(11-20) ordered Cs$_{0.5}$K$_{0.5}$ZnAs surface in P-3m1, 8.4 Å slab / HSE12 (remark: doubtful: it includes the strain energy of another functional's geometry) / surface energy: 0.39 J m⁻²
(110) TaWGe$_{2}$Si$_{2}$ surface in P4/mmm, 9.3 Å slab / HSE12s+SOC (remark: doubtful: it includes the strain energy of another functional's geometry) / surface energy: 2.20 J m⁻²
(001) CaCoGa$_{4}$ surface in Pmma, 20.3 Å slab / HSE (remark: doubtful: it includes the strain energy of another functional's geometry) / surface energy: 1.06 J m⁻²
(010) Y$_{2}$ScAu surface in Imm2, 12.7 Å slab / GGA-PBEsol / surface energy: 1.07 J m⁻²
(001) LiO$_{2}$ surface in Pbca, 11.0 Å slab / r²SCAN / surface energy: 0.41 J m⁻²
NaLiBe2As2 in P-3m1, (11-20) surface, 3.8 Å film / GGA-PBEsol / surface energy: 0.57 J m⁻²
(010) Sc$_{3}$TeSe surface in P2$_{1}$/m, 3.9 Å slab / r²SCAN / surface energy: 0.84 J m⁻²
pyrite-type PbO2 in Pa-3, (110) surface, 7.6 Å film / SevenNet-0 (machine-learned potential) / surface energy: 0.76 J m⁻²
Pb4SnSe5 in C2/m, (100) surface, 18.6 Å film / r²SCAN-L (remark: doubtful: it includes the strain energy of another functional's geometry) / surface energy: 0.36 J m⁻²
(11-20) HgZn$_{2}$Se$_{2}$Te surface in P3m1, 8.4 Å slab / HSE / surface energy: 0.20 J m⁻²
(001) SrZnCl$_{4}$ surface in I4$_{1}$/a, 14.3 Å slab / GGA-PBEsol / surface energy: 0.21 J m⁻²
PbAl2ZrO6 in P-3m1, (10-10) surface, 11.9 Å film / HSE / surface energy: -0.44 J m⁻²
(010) LaY$_{5}$Bi$_{6}$ surface in C2/m, 6.7 Å slab / optB88-vdW (remark: doubtful: it includes the strain energy of another functional's geometry) / surface energy: 1.13 J m⁻²
(11-20) YZr$_{3}$C$_{2}$S$_{2}$ surface in P3m1, 8.6 Å slab / N12 (remark: doubtful: it includes the strain energy of another functional's geometry) / surface energy: 2.06 J m⁻²
(110) Ti$_{6}$N$_{5}$ surface in C2/m, 12.8 Å slab / HISS (remark: doubtful: it includes the strain energy of another functional's geometry) / surface energy: 2.67 J m⁻²
(10-10) Sc$_{2}$Fe$_{3}$Al surface in P6$_{3}$/mmc, 8.6 Å slab / PET-OMat-S (machine-learned potential) / surface energy: 1.82 J m⁻²
(110) tetragonal GeP surface, 12.5 Å slab / HSE (remark: doubtful: it includes the strain energy of another functional's geometry) / surface energy: 0.60 J m⁻²
(100) MgPbSe$_{2}$ surface in C2/m, 16.2 Å slab / GGA-PBEsol / surface energy: 0.65 J m⁻²
(001) HfCoSi surface in Pnma, 3.5 Å slab / SevenNet-0 (machine-learned potential) / surface energy: 2.37 J m⁻²
(001) Mg$_{5}$Pt$_{6}$Al surface in Immm, 12.4 Å slab / OFR2 (remark: doubtful: it includes the strain energy of another functional's geometry) / surface energy: 1.57 J m⁻²
(110) AuAg$_{5}$ surface in P4/mmm, 6.1 Å slab / HISS (remark: doubtful: it includes the strain energy of another functional's geometry) / surface energy: 0.90 J m⁻²
Sr3Al2Sn2 in Immm, (100) surface, 6.7 Å film / r²SCAN / surface energy: 0.90 J m⁻²
(010) Sc$_{3}$Hf$_{2}$NbN$_{6}$ surface in C2/m, 9.4 Å slab / GGA-PBEsol / surface energy: 3.09 J m⁻²
LaAs2 in P21/c, (001) surface, 20.3 Å film / BLYP (remark: doubtful: it includes the strain energy of another functional's geometry) / surface energy: 0.67 J m⁻²
(101) TiZn surface in P4/mmm, 9.0 Å slab / HSE (remark: doubtful: it includes the strain energy of another functional's geometry) / surface energy: 1.99 J m⁻²
(110) Ti$_{3}$PdNi$_{2}$ surface in P4/mmm, 7.9 Å slab / rMS-RPBEl (remark: doubtful: it includes the strain energy of another functional's geometry) / surface energy: 1.68 J m⁻²
(010) Nb$_{3}$Mo$_{2}$Ru surface in Cmmm, 13.5 Å slab / GGA-PBEsol / surface energy: 2.75 J m⁻²
(001) Pt$_{4}$AuSn surface in P2$_{1}$/m, 6.9 Å slab / r²SCAN+SOC (remark: doubtful: it includes the strain energy of another functional's geometry) / surface energy: 1.07 J m⁻²
(100) PdAuAgIn surface in I-4m2, 4.2 Å slab / HSE (remark: doubtful: it includes the strain energy of another functional's geometry) / surface energy: 0.92 J m⁻²
(110) MgVO$_{3}$ surface in Cmcm, 4.7 Å slab / DFT-LDA (remark: doubtful: it includes the strain energy of another functional's geometry) / surface energy: 1.48 J m⁻²
(11-20) NbAu$_{2}$ surface in P6/mmm, 9.2 Å slab / HISS (remark: doubtful: it includes the strain energy of another functional's geometry) / surface energy: 2.11 J m⁻²
Ti2CoZn in P4/mmm, (110) surface, 4.2 Å film / HSE (remark: doubtful: it includes the strain energy of another functional's geometry) / surface energy: 1.80 J m⁻²